First-principles data

Compound; Symmetry; System; Method; Remark; Result; experiment
Y5Si3H; P6_3/mcm; -; r²SCAN, from the optical spectrum; -; free-carrier plasma frequency ω_p 2.14 eV; -
ZrTi2; P6/mmm; (11-21) surface; r²SCAN; -; work function φ 3.40 eV; -
VS3; P2_1/m; -; r²SCAN+rVV10; -; "shear modulus G 25 GPa; Young's modulus of elasticity 64 GPa"; -
SrCeO3; Pnma; (100) surface; r²SCAN; -; surface energy σ 0.96 J/m^2; -
YCu4Si2; P4_2/mnm; spin-orbit: if heavy; r²SCAN; -; "phonon-limited resistivity along the most conductive direction at 300 K 12.67 μΩ cm; electrical resistivity anisotropy ratio (max/min) 2.04; ρ_ph(77 K) from Ziman's formula (r2SCAN, with any SOC correction) 2.56 μΩ cm; (1/ρ)(dρ/dT) of the phonon-limited resistivity at 300 K in r2SCAN with any SOC correction 0.380 % per K; electron transport relaxation time τ_tr at 300 K (Drude model, r2SCAN, incl. any SOC correction) 15.0 fs; ħω_p (r2SCAN, incl. any SOC correction) 4.12 eV"; -
zircon-type scandium phosphate; I4_1/amd; -; r²SCAN; -; largest eigenvalue of κ_lat (r2SCAN, phonon BTE, T = 300 K) 22.28 W/(m K); -
LaOsSi3; I4mm; -; r²SCAN, for the best-conducting or the mean polarisation; above a zero of ε1 at 0.77 eV that is too damped to count; lowest plasmon resonance energy (max-conductivity or avg. polarization) 15.95 eV; -
Co3InSn2; P6/mmm; gap: HSE06, wavelength: 193, period: 100, width: 30, height: 150; r²SCAN+rVV10, with independent particles; -; "refractive index n of the film at 193 nm 1.41; k_film(193 nm) 2.43"; -
Cr5Se6S2; C2/m; -; r²SCAN; -; "crystallographic density D_x 5.10 g/cc; formation energy ΔE_cp relative to the most competing phases 16 meV per atom; energy of cohesion 3.80 eV per atom; density of states at the Fermi energy 0.29 per eV per atom"; -
Ag2CdSnTe2Se2; Fmm2; -; r²SCAN+rVV10; without scattering by electrons; "r2SCAN-BTE κ_l ∥ a at 300 K 0.72 W/(m K); BTE-calculated b-direction phonon thermal conductivity κ_ph at 300 K in r2SCAN 0.61 W/(m K); lattice thermal conductivity κ_L in the c direction at 300 K from the phonon BTE with the r2SCAN functional 0.45 W/(m K); r2SCAN-BTE orientationally averaged lattice thermal conductivity at 300 K in the isotopically pure limit 0.59 W/(m K); largest eigenvalue of κ_lat (r2SCAN, phonon BTE, T = 300 K) 0.72 W/(m K)"; -
Ta2AlC MAX phase; -; -; r²SCAN; -; formation energy -0.59 eV per atom; -
Cu2ZnSiS4; Pmn21; -; r²SCAN; -; "crystallographic density D_x 4.04 g/cc; formation energy ΔE_cp relative to the most competing phases -15 meV per atom; energy of cohesion 3.90 eV per atom"; density = 3.94 g/cm³ (orthorhombic wurtz-stannite, observed)
NaBi2FeO6; R3; (01-12) slab; r²SCAN+U; may be polar; surface energy σ 0.71 J/m^2; -
HgBi2; P-3m1; -; r²SCAN+rVV10; -; "crystallographic density D_x 10.64 g/cc; formation energy ΔE_cp relative to the most competing phases 59 meV per atom; energy of cohesion 1.86 eV per atom; density of states at the Fermi energy 0.279 per eV per atom"; -
Er6Ga2Al; Immm; -; r²SCAN+rVV10; -; "shear modulus G 44 GPa; Young's modulus of elasticity 106 GPa"; -
Na2Bi4O7; C2/c; (110) slab; r²SCAN+rVV10; -; surface energy σ 0.36 J/m^2; -